Hg3Te4Zn (space group R3m)
functional: GGA-PBEsol
atomic volume: 32.8 Å³/atom